Cu5HgSn2Te4Se4 in P-42m, spin-orbit: if heavy
functional: Eliashberg theory (on r²SCAN's linear response, with PBEsol's spin-orbit correction)
isotropic Eliashberg T_c (r2SCAN, SOC-corrected where applicable): 0.0 K
superconducting transition temperature from anisotropic Eliashberg theory in r2SCAN, including any correction for spin-orbit coupling: 0.0 K
EPC constant λ (r2SCAN, SOC-corrected where applicable): 0.13
r2SCAN logarithmically averaged phonon energy ħω_log, with the spin-orbit coupling correction if any: 8.4 meV
Sommerfeld coefficient γ (r2SCAN, SOC-corrected where applicable): 13.31 mJ/(mol K²)
r2SCAN λ⟨ω²⟩ with spin-orbit correction where applied: 24 meV²

rutile-type SiO2
functional: MPB, on r²SCAN with the gap of HSE06
short-wavelength limit of anomalous group-velocity dispersion in a waveguide: 414 nm

YIr3B in Pm-3m, (221) surface
functional: r²SCAN+rVV10
work function φ: 4.47 eV

O1 Tl2 in Fd-3m, No. 227
functional: r2SCAN
shear modulus: 14 GPa
Young modulus: 36 GPa

Ga3 Lu3 Mo2 O12 in Ia-3d, No. 230
functional: r²SCAN+U
magnetic moment: 0.00 μ_B/atom

Cd1 Na4 P2 in P2_1/m, No. 11
functional: G0W0 with spin-orbit coupling
theoretical E_gap: 1.13 eV

Ca2V3O8 in C2/m
functional: r²SCAN+U
remark: the magnetic order is undecided
maximum magnetic moment on an individual atom: 0.81 Bohr magnetons
magnetization: 0.22 T
ferromagnetic stabilization energy relative to the lowest competing magnetic order: 0.0 meV per magnetic atom

Ba1 Ga1 N1 in P4/nmm, No. 129
functional: r2SCAN
smallest principal plasma frequency ħω_p: 1.48 eV
ratio of the second-largest to the largest principal plasma energy: 1
solar-weighted absorptance of a planar surface: 65 %
T_vis (daylight, 10 nm thick film): 61 %
plasmonic figure of merit −ε′/ε″ at 633 nm: 0.00
reflectivity R(λ = 633 nm): 24 %

PaMnCSb in P4/nmm, temperature: 300
functional: HSE06
remark: without scattering by spins, k-mesh untested
HSE06 BTE lattice thermal conductivity κ_L in the best-conducting direction at 300 K: 9.07 W/mK
average lattice thermal conductivity without isotope scattering at 300 K from the Boltzmann transport equation using HSE06: 6.69 W/mK
a-axis lattice thermal conductivity at 300 K (BTE, HSE06): 9.07 W/mK
b-axis lattice thermal conductivity at 300 K (HSE06, phonon BTE): 9.07 W/mK
κ_L along c at 300 K (HSE06, phonon BTE): 1.77 W/mK

(20-1) C3 Fe2 U2 surface in C2/m, No. 12
functional: r2SCAN
work function φ: 2.74 eV

Cr1 Nd1 O1 S1 Se1 in C2/m, No. 12
functional: HSE06
remark: 4f levels left out
theoretical minimum vertical gap between the valence and conduction bands: 1.83 eV

LuScPtB3C3Bi in R3, (10-17) surface
functional: r2SCAN
E_surf: 1.40 J m-2

Li1 O4 P1 Sr1 in P31c, No. 159
functional: r2SCAN
largest e_33 over all crystal orientations: 0.24 C m⁻²
d_33,max: 3.1 pC/N
g_33,max: 48.4 mV m/N
largest shear component of the piezoelectric tensor d_ij: 6.1 pC/N
hydrostatic piezoelectric coefficient d_h: 0.3 pC/N
maximum electromechanical coupling coefficient k_t²: 0.8 %

C4 Cs3 Na1 Pd2 in Cm, No. 8
functional: r2SCAN
mean atomic volume: 27.2 Å³/atom

(101) Nd1 Ni1 Sb2 surface in P4/nmm, No. 129, nonmagnetic calculation
functional: r2SCAN
E_surf: 0.80 J m-2

spinel ZnSc2O4
functional: r2SCAN
shear modulus: 80 GPa
Young modulus: 207 GPa

Cu3 Ga2 Y1 in P6/mmm, No. 191
functional: r2SCAN
theoretical E_gap: 0.00 eV

Ag1 Sc1 Te2 in P6_3mc, No. 186
functional: HSE06
magnetic moment: 0.00 μ_B/atom

(001) C3 Ca1 N10 Si4 surface in P2, No. 3
functional: r2SCAN
E_surf: 0.51 J m-2

(31-1) Ni5 Si3 surface in C2/c, No. 15, nonmagnetic calculation
functional: r2SCAN
work function φ: 4.88 eV

Be5 Se1 Te4 in I-4m2, No. 119
functional: r²SCAN+rVV10
ρ: 4.95 g/cm³
formation energy ΔE_cp relative to the most competing phases: 23 meV atom⁻¹
crystal binding energy relative to isolated atoms: 3.75 eV/atom

(001) O13 Pb4 Sn2 Te1 Ti1 surface in P2_1, No. 4
functional: r2SCAN
E_surf: 0.81 J m-2

F10 Hf2 K4 O2 in Pnnm, No. 58
functional: r²SCAN+rVV10
ρ: 4.74 g/cm³
formation energy ΔE_cp relative to the most competing phases: 48 meV atom⁻¹
crystal binding energy relative to isolated atoms: 5.19 eV/atom

Cd1 Ga4 P4 S1 in R3m, No. 160
functional: DD-r²SCANH with spin-orbit coupling
lowest direct band-to-band transition energy minus band gap in DD-r2SCANH: 0.00 eV